Computed values

## Ga4AlP5 (space group I-4)
PET-OMat-S (machine-learned potential) results
elastic modulus C44: 62.34 GPa
ν_H: 0.234
H_V (empirical estimate): 7.459 GPa
polycrystalline longitudinal sound velocity: 6.229 km s⁻¹
S-wave velocity of the polycrystalline material: 3.671 km s⁻¹
Debye characteristic temperature from elastic data: 439.9 K

## SrAl4 (space group I4/mmm, tetragonal)
r2SCAN meta-GGA results
density: 2.926 g/cm3
mean nearest-neighbor separation: 2.799 Å
a-axis length: 4.451 Å
c: 11.20 Å
mean bond length between the Sr site and its 16 nearest neighbours: 3.493 Å
experiment: density 2.948 g/cm³ (X-ray density), a = 4.46 Å (BaAl4 type (D1_3), X-ray diffraction)

## CuCo5O8 (space group R-3m)
r2SCAN meta-GGA results
total magnetic moment per atom: 0.00 μB per atom

## SnSi2 (space group P6/mmm, hexagonal)
GFN1-xTB (tight binding) results
remark: doubtful: it relaxed to a cell whose proportions differ from the given one's by over 8%
E − E(Cm): 143.1 meV per atom

## CrMoN2 (space group P-3m1, trigonal)
MACE-MPA-0 (machine-learned potential) results
elastic modulus C44: 173.9 GPa

## BiSbTe3, two-dimensional structure, +1.5% biaxial strain in its plane
PBE+D3 results
harmonic average of the effective mass of holes over crystal directions: 0.679 m_0
energy relative to the unstrained structure: 3.614 meV per atom
average in-plane stress (tensile positive): 1.135 N/m

## β-trilithium phosphate, +1.5% biaxial strain in the (100) plane
DFT (PBE) results
static dielectric constant ε_0: 5.9

## HfZr4TiN6 (space group Cm, monoclinic), -2.4% biaxial strain in the (100) plane
MACE-MPA-0 (machine-learned potential) results
cell volume per atom: 11.4 Å3/atom

## Zn2SSe (space group R-3m)
PET-OMAD-S (machine-learned potential) results
formation energy per atom: -0.48 eV atom⁻¹

## ordered MoS0.5Se1.5, two-dimensional structure, -1.6% biaxial strain in its plane
GFN1-xTB (tight binding) results
energy relative to the unstrained structure: 5.120 meV per atom
average in-plane stress (tensile positive): -1.641 N/m

## Al3PAs2 (space group P3m1), -1.2% biaxial strain in the (0001) plane
r2SCAN meta-GGA results
theoretical bandgap energy: 1.64 eV

## C14 ScFe2, +2% biaxial strain in the (0001) plane
DFT (PBEsol) results
strain component in the direction normal to (0001): -1.278 %